Computed values

r2SCAN gives Hf1 S4 Si1 (I41/amd) a lattice constant a of 8.245 Å, a lattice constant c of 7.368 Å, a density of 4.440 g/cm³, a mean distance to the nearest neighbour of 2.204 Å and a mean distance from Hf to its 8 nearest neighbours of 2.651 Å.

HSE12s predicts that Ag2 Al3 La1 (P6/mmm) has a bulk modulus of 84 GPa.